Simulation summary

Within PBE0-D3(BJ)//ωB97X-D3(BJ), the reactant complex of the gas-phase protolysis PtClF(CO)2 + HF → PtF2(CO)2 + HCl (singlet) (remark: not checked against measurements) is found to have a H_rel (298 K, separated reactants as zero) of -41.3 kJ/mol.